Computed values

Task: estimate the mBEEF result for Mo substituting for Fe (next to 8 Fe) in Mn7Fe9 (space group Pm-3m) (1 in 18).
Answer: electronic density of states near the Fermi level (within about 0.4 eV) 0.722 states/eV per atom, spin polarization ratio near the Fermi energy 73.10 %, net spin magnetisation per cell 49.06 μ_B and maximum site-projected spin moment 3.044 μ_B

Q: What does DFT (r2SCAN) give for tetragonal Y₂CoZn(110) (space group P4/mmm) (9.6 Å film) (remark: doubtful)?
A: The workfunction is 3.37 eV.

Q: What does DFT (r2SCAN) give for Li substituting for Au (9-fold site) in Sr3Mg4Au4 (space group Immm) (1 in 12)?
A: The a-axis length is 4.361 Å, the unit-cell edge length b is 8.315 Å, the cell parameter along the c axis is 15.38 Å, the mean dopant-site bond length (CN = 9) is 3.112 Å and the change in average atomic volume is 1.245 %.

Q: What does PBEsol+DMFT give for trigonal ZrNbTe₄ (space group P-3m1)?
A: The maximum dynamically screened moment of a d shell in the paramagnetic state is 0.323 μ_B and the largest instantaneous d-shell moment m_inst is 1.806 μ_B.

Task: estimate the DFT (PBEsol) result for a (110) slab of ScAuAgGa (about 9 Å thick, with Zn for the outermost Ag).
Answer: average nearest-neighbor distance 2.714 Å, z_max − z_min of the atomic positions 7.875 Å and separation between a replacement atom and the closest atom in the rest of the thin film 2.681 Å

Task: estimate the HSE06+D3(BJ) result for Zr2TiS4Se2 (space group Cm).
Answer: theoretical smallest direct gap 1.260 eV and hole effective mass (harmonic mean over directions) 0.331 m₀

Q: What does MVS give for neutral carbon in an interstitial position in monoclinic Y₄SiPTe₂ (space group P2/m) (32-atom cell)?
A: The electronic density of states near the Fermi level (within about 0.4 eV) is 0.276 states/eV per atom.

Task: estimate the MS-PBEl result for trigonal Ba₂SrFeSn₂O₉ (space group P3m1).
Answer: net magnetic moment μ 0.27 μB per atom